crystal, system, functional, remark, M_tot (spin) for charge state +1 [μ_B], shortest Al–Al internuclear distance across the vacancy with defect charge q = +1 [Å], "Hirshfeld spin on the main spin-bearing atom, Al, q = +1 [μ_B]"
O vacancy in the vicinity of the a-InGa3Zn2O8/a-Al2O3 interface, "3.0 Å into the amorphous Al2O3 from interface 1, at a site bonded to 3 Al", DFT-HSE06, one site in one model, 1, 3.11, 0.36